DFT results

compound, space group, theory, result
Pt2NiMg4, R-3m, r²SCAN, zz component of the Pt electric-field-gradient tensor in its principal axis system 3.70 ×10²¹ V/m²; EFG asymmetry (Pt) 0.00
IrRh2Mo, Ama2, r²SCAN, zz component of the Ir electric-field-gradient tensor in its principal axis system -5.49 ×10²¹ V/m²; EFG asymmetry (Ir) 0.31